DFT results

Formula; Theory; Reacting W-F bond length in reactant 1 [angstrom]; W–F Mayer bond order in the first reactant (reacting bond); W partial charge in the first reactant (Hirshfeld scheme) [e]; Ga–C bond length (reacting bond, second reactant) [angstrom]; Mayer's bond order for the reacting gallium-carbon bond in the second-listed reactant; Hirshfeld charge on Ga in the second reactant [e]
ligand-exchange pathway from WF6 + Ga(CH3)3 to W(CH3)F5 + Ga(CH3)2F in the gas phase; ωB97X-D3(BJ); 1.84; 1.09; 0.99; 1.97; 1.03; 0.52